First-principles data

triclinic Ta₃S₅ (P1), (212̄)-oriented surface, top layer 3 Ta (out of 5 Ta), then TaS₅; r2SCAN; WF: 5.0 eV
tetragonal magnesium gallate (P4₁22), missing O atom, site 8d at 0.01 0.26 0.75; r2SCAN with HSE06 band edges (remark: further charges may be stable); trap level E_t − E_v (+2/+1): 2.81 eV; trap depth E_c − E_t (+2/+1): 1.94 eV; trap level E_t − E_v (+1/0): 2.89 eV; trap depth E_c − E_t (+1/0): 1.87 eV